First-principles data

rhombohedral AsP (R3m)
functional: PBE+D3(BJ)
bulk modulus B0: 61 GPa